First-principles data

We ran the study of doping limits (r²SCAN, against HSE06's band edges) on Ba$_{3}$Zn$_{5}$In$_{2}$O$_{11}$ (F$\bar{4}$3m) and found that its n-type doping limit below the conduction-band bottom is -0.30 eV and its p-type doping limit above the valence-band top is 0.74 eV.